Simulation summary

Compound; Symmetry; Method; Result
B2CS; I-42d; DFT-HSE06; theoretical band gap 2.22 eV
MgTcSi62; R3m; r2SCANh; "density 2.43 g/cm³; energy above competing phases 87 meV/atom"
CuCd2GaS4; I-42m, tetragonal; DFT-HSE06; theoretical band gap 1.90 eV
Fe2VAl; R3m, rhombohedral; DFT-HSE06; theoretical band gap 0.84 eV